Simulation summary

Task: estimate the HSE06 hybrid DFT result for Ag_Sn in rutile tin dioxide (charge -1, spin 1, about D2h symmetry, nucleus: Sn with 6 O at 2.02 to 2.08 Å, 3.19 Å from the atom with the most spin, mean of 2 alike) (remark: the isotropic part lacks core polarization).
Answer: Fermi contact term of the ¹¹⁹Sn hyperfine interaction 104 MHz and axial component b of the tin-119 hyperfine tensor (A∥ = A_iso + 2b) -2.05 MHz